Calculated properties

junction between Pb0.5Sr0.5TiO3 and SrTiO3 (substrate: SrTiO3(001)) by a dielectric-dependent hybrid + SOC -> hole barrier from the first layer into the second 0.843 eV, calculated first layer's gap 2.54 eV, calculated second layer's gap 3.45 eV
Pb2ZrTiO6(110) [perovskite (100)]/SiGe(110) stack by r2SCAN+rVV10 with HSE06 band edges -> valence offset (film less substrate) -2.77 eV